First-principles data

Within r2SCAN+U+rVV10, CrInF₆ [C2/m] is found to have an electron effective mass parallel to the layers of 1.4 mₑ, an electron density-of-states effective mass of 3.1 mₑ, an effective conduction band density of states (300 K) of 1.4e+20 per cm³, an energy offset of the next same-spin conduction band of 0.36 eV, an absolute energy difference between the majority- and minority-spin conduction band edges of 0.33 eV and a valence-band hole effective mass of 11 mₑ.